Simulation summary

| formula | symmetry | system | experiment | theory | work function [eV] |
|---|---|---|---|---|---|
| AlCo2Zr2 | Immm, no. 71 | (010) facet, film 10.4 angstroms in thickness | - | r2SCAN+rVV10 | 4.28 |
| body-centered cubic Sr | - | (111) facet, film 13.5 angstroms in thickness | Sr (fcc, Fm-3m): work function = 2.74 eV (photoelectric) | WC | 0.94 |